DFT results

Calculations on Rb2Na2Sn2Sb2BrCl (P-3m1) with r2SCAN+rVV10 yield a lattice thermal conductivity along a at 300 K by the Boltzmann equation in r2SCAN of 1.35 W/(m K), a lattice thermal conductivity along b at 300 K by the Boltzmann equation in r2SCAN of 1.35 W/(m K), a lattice thermal conductivity along c at 300 K by the Boltzmann equation in r2SCAN of 0.84 W/(m K), a free path beyond which half of the heat is carried at 300 K by the Boltzmann equation in r2SCAN of 11.8 nm, a mean lattice thermal conductivity with one isotope of each element at 300 K by the Boltzmann equation in r2SCAN of 1.19 W/(m K) and a share of the heat-carrying phonons' scattering that is by four-phonon collisions at 300 K by the Boltzmann equation in r2SCAN of 13.2 %. Calculations on rhombohedral CaMgHf3C2O3 (10-17) (R3m) with r²SCAN yield a surface energy of 1.42 J/m². Calculations on orthorhombic Pt2TiO6 (Pmn2_1) with r2SCAN+U yield a share of the heat-carrying phonons' scattering that is by four-phonon collisions at 300 K by the Boltzmann equation in r2SCAN+U of 7.0 %. With r2SCAN+U, we obtain for rhombohedral Mg2Cr3VO8 (R-3m) (remark: the crystal is unstable) an energy given off in reacting with ice of 0.22 eV per molecule. With r²SCAN, we obtain for tetragonal Ta2ReB2 (P4/mbm) a theoretical band gap of 0.00 eV. Calculations on CdIn2SiN4 (Pmn21) with r²SCAN yield a shear modulus of 72 GPa and a Young's modulus of 188 GPa. With r²SCAN, we obtain for trigonal YTh5N4 (P-3m1) a volume of 20.9 Å³ per atom. Calculations on tetragonal Tl2Ga4Te9 (P4/m) with HSE yield a theoretical least direct gap of 1.56 eV.